{"formula": "PbS", "sg": "Cmcm", "case": "at 6 GPa", "xc": "mBJ", "remark": "doubtful", "extinction coefficient at 589 nm": 0.344}
{"formula": "Sc4SnC2Se", "sg": "P-6m2", "xc": "PET-OMat-S (machine-learned potential)", "atomic volume [Å3/atom]": 17.5}